Calculated properties

Crystal & System & Theory & Remark & Work function change upon coating (vacuum level shift, no band bending) [eV] \\
\hline
pristine (101) face of TiO2 in the anatase structure & ordered monolayer of the carboxylic acid C12H22O2 (R-COOH → RCOO* + H*, R = undec-10-enyl, H* on a surface anion), 2.58 molecules per square nanometre, with 1 in the computational cell & r²SCAN+rVV10 on rev-vdW-DF2 geometries & this kind of calculation missed its lab check; such changes were mostly too negative & -1.27 \\